Task: estimate the HSE06 result for neutral antisite Se on the Te sublattice in AgLaSeTe [P2₁/c] (32 atoms per supercell).
Answer: mean outward relaxation of the nearest neighbours around the defect -0.064 Å and displacement d_max of the most displaced host atom 0.124 Å

Task: estimate the r²SCAN result for a neutral vacant S site (6-fold site) in CdNaSbS₃ [C2/c] (24 atoms per supercell) (remark: doubtful: the result may have an error that comes from the set-up or the analysis).
Answer: mean outward relaxation of the nearest neighbours around the defect -0.057 Å

Q: What does r²SCAN give for a neutral vacant Rh site in CdRhF₆ (cadmium rhodium fluoride) [R3̄] (32 atoms per supercell)?
A: The mean outward relaxation of the nearest neighbours around the defect is 0.441 Å and the displacement d_max of the most displaced host atom is 0.454 Å.

Q: What does r²SCAN give for a neutral Sc vacancy (site 1 of 3) in Sc3ZrO6 [P21/m] (40-atom cell)?
A: The mean outward relaxation of the nearest neighbours around the defect is 0.196 Å and the displacement d_max of the most displaced host atom is 0.258 Å.